Calculations on rhombohedral Ba<sub>15</sub>LaAcSn<sub>15</sub>O<sub>48</sub> (R3) with B3LYP yield a volume of 14.8 Å³ per atom.